Calculated properties

Within rVV10, CrI2 (space group #36) is found to have a net magnetization of 1.33 μ_B/atom. PtAg2Sn4 (space group #12) was studied in rev-vdW-DF2, where its DOS within ~0.2 eV of EF equals 0.369 states/eV per atom. Within MACE-MPA-0+D3(BJ) (machine-learned potential), In4P2BiSb (space group #25) (-1.5% axial strain along [100] at fixed cross-section) is found to have an E(ε) − E(0) of 1.569 meV/atom and a σ (uniaxial, tension positive) of -1.093 GPa. Within r²SCAN, AgAlGeO4 (space group #5) is found to have an electron effective mass of 0.41 m_0. Within HSE06+D3(BJ), GeCl2F2 (space group Fdd2) (remark: doubtful: it includes the strain energy of another functional's geometry) is found to have a formation energy per atom of -1.76 eV per atom. Within r²SCAN, Al4ZrGeS10 (space group Amm2) (+1% biaxial strain in the (100) plane) is found to have a hole conductivity effective mass (directional harmonic mean) of 0.551 m_0, an E(ε) − E(0) of 1.576 meV/atom and an average in-plane stress (tensile positive) of 1.256 GPa. Ba2WTiO6 (space group #225) (same cell size and shape as Sr2WTiO6) was studied in r²SCAN, where its DOS within ~0.2 eV of EF equals 0.273 states/eV per atom. ordered LiIn0.5Ga0.5S0.5Se1.5 (space group #1) was studied in HSE, where its mean atomic volume equals 23.9 Å³ per atom. Within r²SCAN, ScHfCoZn (space group #99) (magnetic ordering: ferromagnetic) is found to have a DOS within ~0.4 eV of EF of 0.533 states/eV per atom and a spin polarization near EF of 17.41 %. Within TASK, C12H12N2Te2 (space group #2) (under an applied pressure of 4 GPa) is found to have an electron effective mass of 0.84 m_0. Within GGA-PBEsol, LaYO3 (space group Imma) is found to have an incompressibility of 137 GPa. Within DD-r2SCANH, AuS2Cl (space group #20) (under uniaxial strain of +1% in the [100] direction) is found to have a calculated band gap of 1.87 eV. Within GGA-PBEsol, Rh2O3(II)-type In2O3 (+2.4% [001]/[010] shear strain) is found to have an E(ε) − E(0) of 1.323 meV/atom and a shear component of the stress tensor of 1.416 GPa. Within GGA-PBEsol, SmB5C (space group P4mm) (+1% biaxial strain in the (001) plane) is found to have a net magnetization of 0.85 μ_B/atom. Within r²SCAN, Co3Pd2Si5 (space group P4/mmm) is found to have a single-crystal elastic constant C33 of 251.0 GPa, a single-crystal elastic constant C44 of 19.71 GPa, a Poisson's ratio (Voigt–Reuss–Hill average) of 0.431, a longitudinal sound speed in the polycrystalline material of 5.689 km/s, a vt (polycrystal) of 1.983 km/s and a θD from elastic constants of 295.1 K. Within GGA-PBEsol, Hf2CN4 (space group #164) is found to have a hole conductivity effective mass (directional harmonic mean) of 1.346 m_0, a Hill shear modulus of 33.26 GPa, an E_Hill of 94.04 GPa, a single-crystal elastic constant C11 of 239.2 GPa and a single-crystal elastic constant C12 of 168.7 GPa.